wurtzite CdTe (P63mc)
functional: r²SCAN+rVV10
mean Bader basin volume (Cd): 24.5 Å³
mean Bader basin volume (Te): 44.7 Å³

hexagonal CaLaIn (P63/mmc)
functional: r²SCAN
plasmonic quality −ε1/ε2 at 633 nm: 0.07
sunlight absorbed by an opaque piece: 45 %
daylight through a 10 nm film: 25 %
width of hyperbolic range: 0.00 eV
mean interband ε2 from 800 to 2500 nm: 28

monoclinic La4RhTe2Se (P2/m)
functional: r²SCAN+rVV10
electrons per atom (filled shells, Te 5s): 1.6
band centre from the Fermi level (filled shells, Te 5s): -11.79 eV
electrons per atom (filled shells, Te 5p): 4.4
band centre from the Fermi level (filled shells, Te 5p): -3.51 eV
electrons per atom (filled shells, Se 4p): 4.5
band centre from the Fermi level (filled shells, Se 4p): -4.23 eV

cubic Fr2NaAmCl6 (Fm-3m)
functional: r²SCAN+rVV10
mean Bader charge (Fr): 0.89 e
mean Bader charge (Na): 0.88 e
mean Bader charge (Am): 2.00 e
mean Bader charge (Cl): -0.78 e

UNi2Al3 (P6/mmm)
functional: r²SCAN
field gradient Vzz (Ni): -0.43 ×10²¹ V/m²
field gradient's asymmetry (Ni): 0.12
quadrupole coupling size (Ni): 1.68 MHz
highest NQR line (Ni): 0.844 MHz
field gradient Vzz (Al): -1.63 ×10²¹ V/m²
field gradient's asymmetry (Al): 0.17

Ti2O3F (Pmn21)
functional: r²SCAN+U
plasma frequency: 1.57 eV
rms Fermi velocity: 2.11 ×10⁵ m/s
resistivity times mean free path: 42.2 ×10⁻¹⁶ Ω m²
lowest plasma frequency: 0.15 eV
highest plasma frequency: 2.69 eV
resistivity times mean free path along best axis: 14.4 ×10⁻¹⁶ Ω m²

monoclinic La3Ir2In3 (C2/m)
functional: r²SCAN
formation energy: -0.74 eV per atom

rhombohedral NaSn2Sb2 (R-3m)
functional: r²SCAN+rVV10
interband ε2 (0.5 eV): 2.1
interband ε2 (0.75 eV): 13
interband ε2 (1 eV): 21
interband ε2 (1.25 eV): 7.3
interband ε2 (1.5 eV): 11
interband ε2 (2 eV): 19

orthorhombic Rb4KAt5 (Immm)
functional: r²SCAN+rVV10
mean Bader charge (Rb): 0.81 e
mean Bader charge (K): 0.82 e
mean Bader charge (At): -0.81 e

C4H9CuNO3 (P21/c)
functional: r²SCAN+rVV10 shifted to the HSE06 gap
refractive index at long wavelengths: 1.64
electronic permittivity: 2.70
refractive index at 589 nm: 1.66
birefringence at long wavelengths: 0.044
birefringence at 589 nm: 0.049
Abbe number: 38

monoclinic Ba5InBr5 (C2/m)
functional: r²SCAN+rVV10
electrons per atom (filled shells, Br 4p): 5.8
band centre from the Fermi level (filled shells, Br 4p): -5.58 eV

La3NSe3 (Pnma)
functional: r²SCAN+rVV10
field gradient Vzz (N): -0.63 ×10²¹ V/m²
field gradient's asymmetry (N): 0.75
quadrupole coupling size (N): 0.310 MHz
highest NQR line (N): 0.290 MHz